Computed values

Q: What does HSE06 give for a regular As-As bond with added H and F near the interface of Al2O3 on As-terminated In0.5Ga0.5As(001) (at a depth of 1.2 Å in In₀.₅Ga₀.₅As, measured from interface 1 between its upper As-terminated (001) face and Al₂O₃) (remark: one site in one model; one charge is only metastable; includes a wider rearrangement of the stack; this method missed its lab check)?
A: The energy of the +1/0 transition level relative to the valence-band edge of In₀.₅Ga₀.₅As is -0.27 eV and the energy of the 0/-2 transition level relative to the valence-band edge of In₀.₅Ga₀.₅As is 1.19 eV.